r²SCAN+U predicts that FeGaF5 [C2/m] has a lowest Γ-point optical vibrational wavenumber of 89 1/cm.
DFT (r2SCAN) predicts that the WC-type osmium monoboride(10-10) surface has a surface energy σ of 3.16 J/m^2.
r²SCAN+rVV10 gives ordered Ga0.2Al0.8P [P6_3mc] (spin-unpolarized) an average volume per atom of 20.4 Å³ per atom.
DFT (r2SCAN) gives ordered ZnGa0.5Al1.5 [P6_3/mmc] an average interband ε2 from 800 to 2500 nm of 141.9, an average 700–1350 nm optical absorption per particle volume for a small spherical nanoparticle in water of 0.7 μm² per μm³ and an average 400–700 nm optical absorption per particle volume for a small spherical nanoparticle in water of 2.6 μm² per μm³.
hybrid DFT (HSE06) predicts that ordered Li4Al3Ti3Ta0.5Nb4.5O25 [P1] has a calculated Eg of 3.27 eV.
DFT (r2SCAN) gives zinc oxide (ZnO) [F-43m] a mass density of 5.73 g/cm3, an energy above the lowest-energy combination of other phases of 9 meV/atom and a cohesive energy per atom of 3.78 eV/atom. When ZnO (P63mc) is measured, the cohesive energy is 174 kcal/mol (four-coordinate structure). When ZnO (zincite, P63mc) is measured, the density is 5.6 g/cm³ (synthetic).
DFT (r2SCAN) predicts that Sr4CdSi7 [R3] has a modulus of rigidity (G) of 26 GPa and an elastic modulus of 67 GPa.
evGW0 predicts that Y3Sn2SbTe8 [C2/m] has a calculated Eg of 1.80 eV.
r²SCAN+D4 gives silicon telluride (Si2Te3) [P-31m] a modulus of rigidity (G) of 14 GPa and an elastic modulus of 37 GPa.
Boltzmann equation in PET-OMat, on a structure that the potential relaxed and DFT didn't gives PaVO5 [Pbcm] (temperature: 300) a mean LTC at 300 K (phonon Boltzmann equation, machine-learned force field) of 5.77 W/m-K, a κL along the highest-κL direction (BTE, MLIP, 300 K) of 6.67 W/m-K, a lattice thermal conductivity along the least conductive direction at 300 K (BTE, machine-learned potential) of 4.76 W/m-K, a lattice thermal conductivity anisotropy ratio κ_max/κ_min at 300 K (BTE, machine-learned potential) of 1.40, an isotopically pure mean κL at 300 K (MLIP, BTE) of 5.80 W/m-K and an average phonon broadening relative to mode frequency at 300 K from the BTE with a machine-learning force field of 2.19 %.
r²SCAN+rVV10 predicts that Sn3As4 [I-42m] has a mass density of 5.65 g/cm3, an energy above the lowest-energy combination of other phases of 18 meV/atom and a cohesive energy per atom of 3.30 eV/atom.
DFT (r2SCAN) predicts that the MgZn2O3(001) surface [Immm] has a surface energy σ of 0.92 J/m^2.